Al3CuIr2Ru2 in No. 166 / GGA-PBEsol / lattice parameter a 4.201 Å / unit-cell parameter c 20.54 Å / ρ 11.60 g/cm^3 / mean distance to the closest neighbouring atom 2.547 Å / separation of the closest pair of atoms 2.525 Å
Cu2MnS4Si in No. 121, substitutional In impurity at the Si site (InSi), 1 out of 5 / r²SCAN / lattice parameter a 5.365 Å / unit-cell parameter c 10.41 Å / ⟨d_NN⟩ (dopant site, 4-fold coordination) 2.453 Å / change in cell volume per atom 2.006 %
AlBIn2P4 in No. 38, substitutional Zn impurity at the Al site (ZnAl), 1 out of 4 / r²SCAN / lattice parameter a 3.828 Å / lattice parameter b 7.626 Å / unit-cell parameter c 11.21 Å / ⟨d_NN⟩ (dopant site, 4-fold coordination) 2.330 Å / change in cell volume per atom -0.281 %
CdMgSe2 in No. 156 / r²SCAN / lattice parameter a 4.283 Å / unit-cell parameter c 20.84 Å
AuIrSr4 in No. 123 / r²SCAN / lattice parameter a 5.220 Å / unit-cell parameter c 7.456 Å / ρ 6.047 g/cm^3 / mean distance to the closest neighbouring atom 3.168 Å / separation of the closest pair of atoms 3.147 Å
O3PbTi in No. 11, substitutional Bi impurity at the Pb site (BiPb), 1 out of 6 / HSE / lattice parameter a 6.188 Å / lattice parameter b 3.832 Å / unit-cell parameter c 6.956 Å / ⟨d_NN⟩ (dopant site, 5-fold coordination) 2.472 Å / change in cell volume per atom 1.113 %
C7Mo5W2 in No. 187 / r²SCAN / lattice parameter a 2.911 Å / unit-cell parameter c 19.77 Å
Pt2SSe5Ta in No. 156, substitutional Sb impurity at the S site (SbS), 1 out of 4 / r2SCAN+D3(BJ) / lattice parameter a 3.638 Å / unit-cell parameter c 16.88 Å / ⟨d_NN⟩ (dopant site, 3-fold coordination) 2.616 Å / change in cell volume per atom 0.243 %
PtSrZn in No. 62 / r²SCAN / lattice parameter a 7.428 Å / lattice parameter b 4.478 Å / unit-cell parameter c 7.845 Å / ρ 8.860 g/cm^3 / mean distance to the closest neighbouring atom 2.811 Å / separation of the closest pair of atoms 2.655 Å
Fe2P-type GePd2, substitutional Pb impurity at the Pd site (PbPd) (11-fold site), 8.33% Pb-doped / r²SCAN / lattice parameter a 6.707 Å / unit-cell parameter c 3.674 Å / ⟨d_NN⟩ (dopant site, 11-fold coordination) 2.970 Å / change in cell volume per atom 5.973 %
MgIn2 in I4/mmm, Pb substituting for Mg, 1 in 9 / GGA-PBEsol / lattice parameter a 3.344 Å / unit-cell parameter c 12.92 Å / ⟨d_NN⟩ (dopant site, 12-fold coordination) 3.272 Å / change in cell volume per atom 2.063 %
Cl4F2SnTl2 in No. 12 / r2SCAN+rVV10 / lattice parameter a 9.011 Å / lattice parameter b 9.849 Å / unit-cell parameter c 6.637 Å / ρ 5.403 g/cm^3 / mean distance to the closest neighbouring atom 2.396 Å / lattice parameter β (conventional cell) 132.4 deg
MnRuTa2 in No. 123 / GGA-PBEsol / lattice parameter a 3.058 Å / unit-cell parameter c 6.253 Å / ρ 14.71 g/cm^3 / mean distance to the closest neighbouring atom 2.645 Å / separation of the closest pair of atoms 2.621 Å
Al3As4In3Sb2 in No. 3, substitutional Cd impurity at the In site (CdIn) (next to 2 As and 2 Sb), 1 out of 6 / r²SCAN / lattice parameter a 5.993 Å / lattice parameter b 5.989 Å / unit-cell parameter c 9.657 Å / ⟨d_NN⟩ (dopant site, 4-fold coordination) 2.723 Å / change in cell volume per atom -0.405 %
θ-CuGa2 in No. 123 / r²SCAN / lattice parameter a 2.815 Å / unit-cell parameter c 5.744 Å / ρ 7.403 g/cm^3 / mean distance to the closest neighbouring atom 2.515 Å / separation of the closest pair of atoms 2.487 Å [experimental value: a = 2.83, c = 5.839 Å (θ, tetragonal)]
Ca2IrInN in P4/mmm, Rh substituting for Ir, 1 in 6 / r²SCAN / lattice parameter a 5.111 Å / unit-cell parameter c 3.807 Å / ⟨d_NN⟩ (dopant site, 2-fold coordination) 1.928 Å / change in cell volume per atom -0.095 %
AlGa2P3 in No. 156 / GGA-PBEsol / lattice parameter a 3.853 Å / unit-cell parameter c 18.87 Å
N2Sc3Sn2Zr in No. 156, substitutional Ti impurity at the Zr site (TiZr), 1 out of 4 / r²SCAN / lattice parameter a 3.287 Å / unit-cell parameter c 14.40 Å / ⟨d_NN⟩ (dopant site, 3-fold coordination) 2.180 Å / change in cell volume per atom -1.005 %
HfLaNO2 in No. 24 / r²SCAN / lattice parameter a 5.856 Å / lattice parameter b 5.864 Å / unit-cell parameter c 8.103 Å
Au2Cu4PdSn5 in No. 156, substitutional Li impurity at the Cu site (LiCu) (site 1 of 4), 1 out of 12 / r²SCAN / lattice parameter a 4.164 Å / unit-cell parameter c 15.53 Å / ⟨d_NN⟩ (dopant site, 8-fold coordination) 2.729 Å / change in cell volume per atom 0.545 %
Ag2La5Sn in No. 140 / r²SCAN / lattice parameter a 8.566 Å / unit-cell parameter c 13.66 Å
MnFe2Ni3 in P4/mmm, Au substituting for Ni (site 4 of 4), 16.7% Au / GGA-PBEsol / lattice parameter a 2.575 Å / unit-cell parameter c 21.18 Å / ⟨d_NN⟩ (dopant site, 12-fold coordination) 2.729 Å / change in cell volume per atom 9.882 %
MoNb4W in No. 10 / GGA-PBEsol / lattice parameter a 4.534 Å / lattice parameter b 4.544 Å / unit-cell parameter c 5.366 Å / ρ 10.79 g/cm^3 / mean distance to the closest neighbouring atom 2.761 Å / average distance from W to its 8 nearest neighbors 2.765 Å
CuGe2La2Pd in No. 187, substitutional Si impurity at the Ge site (SiGe) (next to 3 Pd), 12.5% Si-doped / r²SCAN / lattice parameter a 4.298 Å / unit-cell parameter c 8.482 Å / ⟨d_NN⟩ (dopant site, 3-fold coordination) 2.419 Å / change in cell volume per atom -0.322 %
Fe5Ni3PdPt in No. 38 / GGA-PBEsol / lattice parameter a 3.650 Å / lattice parameter b 3.616 Å / unit-cell parameter c 17.93 Å / ρ 10.62 g/cm^3 / mean distance to the closest neighbouring atom 2.523 Å / separation of the closest pair of atoms 2.452 Å
Br3Cs in No. 62 / HSE / lattice parameter a 10.35 Å / lattice parameter b 6.809 Å / unit-cell parameter c 9.682 Å / ρ 3.629 g/cm^3 / mean distance to the closest neighbouring atom 2.808 Å / separation of the closest pair of atoms 2.466 Å
Co2ZrSi2 in I4/mmm, Ir substituting for Co, 10% Ir / r²SCAN / lattice parameter a 3.744 Å / unit-cell parameter c 9.645 Å / ⟨d_NN⟩ (dopant site, 4-fold coordination) 2.318 Å / change in cell volume per atom 1.802 %
SeTe5Zn6 in No. 25, substitutional Cd impurity at the Zn site (CdZn) (site 1 of 4), 1 out of 12 / r²SCAN / lattice parameter a 4.300 Å / lattice parameter b 12.92 Å / unit-cell parameter c 6.061 Å / ⟨d_NN⟩ (dopant site, 4-fold coordination) 2.761 Å / change in cell volume per atom 1.853 %
L12 Pd3Ti in No. 221, substitutional Au impurity at the Ti site (AuTi), 1 out of 8 / r²SCAN / lattice parameter a 3.903 Å / ⟨d_NN⟩ (dopant site, 12-fold coordination) 2.816 Å / change in cell volume per atom 0.770 %
CdS2Zn in No. 122 / HSE / lattice parameter a 5.674 Å / unit-cell parameter c 11.19 Å / ρ 4.461 g/cm^3 / mean distance to the closest neighbouring atom 2.402 Å / separation of the closest pair of atoms 2.355 Å
Cs3O4Pt in No. 139, substitutional F impurity at the O site (FO), 1 out of 16 / r²SCAN / lattice parameter a 6.816 Å / unit-cell parameter c 7.840 Å / mean separation between the doped site and its nearest neighbour (NN) 2.153 Å / change in cell volume per atom 0.622 %
Cu3Mg4Rh in No. 123 / r²SCAN / lattice parameter a 4.392 Å / unit-cell parameter c 6.231 Å